First-principles data

Compound	Symmetry	Theory	Result
NiAl₁₄	No. 136	r²SCAN	states at the Fermi level per eV per atom of its element (Ni 3d) 0.54; states at the Fermi level per eV per atom of its element (Al 3p) 0.25
TbPtAl	No. 62	r²SCAN	states at the Fermi level per eV per atom of its element (Tb 5d) 0.59; states at the Fermi level per eV per atom of its element (Pt 5d) 0.15; states at the Fermi level per eV per atom of its element (Al 3p) 0.43
ZrTiCoIr	F-43m	r²SCAN	states at the Fermi level per eV per atom of its element (Zr 4d) 0.52; states at the Fermi level per eV per atom of its element (Ti 3d) 1.04; states at the Fermi level per eV per atom of its element (Co 3d) 0.19; states at the Fermi level per eV per atom of its element (Ir 5d) 0.27
YCu4Ga8	I4/mmm	r²SCAN	states at the Fermi level per eV per atom of its element (Y 4d) 0.50; states at the Fermi level per eV per atom of its element (Cu 3d) 0.099; states at the Fermi level per eV per atom of its element (Ga 4s) 0.11; states at the Fermi level per eV per atom of its element (Ga 4p) 0.20
Rh₄Zn₃Al	No. 123	r²SCAN	states at the Fermi level per eV per atom of its element (Rh 4d) 0.53; states at the Fermi level per eV per atom of its element (Zn 3d) 0.020; states at the Fermi level per eV per atom of its element (Al 3p) 0.15
CrMn₄Rh₁₀Ga₅	No. 166	r²SCAN	states at the Fermi level per eV per atom of its element (Cr 3d) 0.92; states at the Fermi level per eV per atom of its element (Mn 3d) 0.17; states at the Fermi level per eV per atom of its element (Rh 4d) 0.31; states at the Fermi level per eV per atom of its element (Ga 4s) 0.017; states at the Fermi level per eV per atom of its element (Ga 4p) 0.10
Ti2AgAl3	R-3m	r²SCAN	states at the Fermi level per eV per atom of its element (Ti 3d) 0.82; states at the Fermi level per eV per atom of its element (Ag 4d) 0.046; states at the Fermi level per eV per atom of its element (Al 3p) 0.14
WRh2Pt	I4/mmm	r²SCAN	states at the Fermi level per eV per atom of its element (W 5d) 0.55; states at the Fermi level per eV per atom of its element (Rh 4d) 0.73; states at the Fermi level per eV per atom of its element (Pt 5d) 0.65